Computed values

Cu3 P1 Se4 [P-43m, no. 215] was studied in HSE06, where its lowest optical phonon at the zone centre (negative if imaginary) equals 48.20 cm⁻¹.